Calculated properties

r2SCAN gives Hf$_3$Ni$_2$Rh$_2$As$_4$ [Pm, #6] a mean Bader charge on hafnium atoms of 1.71 e, a mean Bader charge on nickel atoms of -0.23 e, a mean Bader charge on rhodium atoms of -0.69 e and a mean Bader charge on arsenic atoms of -0.82 e.